1. Al6P5As (P-4m2), on the lattice of Ga6P5As: DFT-LDA theoretical smallest direct gap 1.296 eV